{"compound": "Hf(CH3)2Cp adsorbed on Hf/N-terminated HfN(100)", "method": "rev-vdW-DF2", "closest Hf(ads)–N(surf) contact [Å]": 2.20, "shortest Hf(adsorbate)–Hf(surface) bond length [Å]": 3.13, "closest C(ads)–Hf(surf) contact [Å]": 2.49, "closest H(ads)–Hf(surf) contact [Å]": 2.22, "d_max(Hf-C) within the adsorbate [Å]": 2.53, "r_max(C–C), adsorbate-internal bonds [Å]": 1.44}
{"compound": "HfCp(NMe2)3 adsorbed on bare β-Si3N4(0001)", "system": "not dissociated, surface concentration 0.67E14 cm-2", "method": "r²SCAN+rVV10", "remark": "partly dissociated, with a bond stretched by over 18%; the surface is metastable, as it has a lower form; at best metastable, as a reacted form is lower in r2SCAN+rVV10", "shortest bond length between an Hf atom of the adsorbate and an N atom of the surface [Å]": 2.22, "shortest bond length between an C atom of the adsorbate and an Si atom of the surface [Å]": 1.92, "shortest bond length between an N atom of the adsorbate and an Si atom of the surface [Å]": 1.79, "largest Δr(Hf–C) upon adsorption [Å]": 1.412, "largest Δr(Hf–N) upon adsorption [Å]": 0.310, "maximum adsorption-induced C–C bond length change [Å]": 0.070}